DFT results

HSE run on In2C3N6 (C2/m), +3% uniaxial strain along [100], other dimensions held finished: calculated minimum direct band gap = 2.716 eV
HSE run on ringwoodite (Mg₂SiO₄), (001) in-plane biaxial strain of -3.6%, no out-of-plane cell relaxation finished: calculated minimum direct band gap = 7.760 eV; vs lab value: unstrained Mg2SiO4 (forsterite, olivine, Pnma): band gap = 8.8 eV (approximate)
GGA-PBEsol run on Ir₂SbAsSe₂ (P2₁, No. 4), -2.25% [001] uniaxial strain finished: calculated minimum direct band gap = 1.332 eV
AM05 run on Al5As3Sb2 (R3m), on the lattice of Ga5As3Sb2 finished: calculated minimum direct band gap = 0.646 eV